Calculated properties

DFT (r2SCAN) predicts that TmNi6Si4 (P-6m2) has a shear modulus of 80 GPa and a Young's modulus of 210 GPa.
r2SCAN+rVV10 predicts that Y$_3$Se$_2$ (#166) has a density of 5.37 g/cm³, an energy above competing phases of -7 meV/atom, a cohesive energy of 5.33 eV/atom and a states at Fermi level of 0.49 per eV per atom.
r2SCANh, of the electrons alone, at long wavelengths gives Sm$_3$AuO$_6$ (#2) a birefringence of 0.277 and a refractive index of 2.117.
DFT (r2SCAN) gives hexagonal Laves phase MgCo$_2$ a volume of 13.2 Å³ per atom.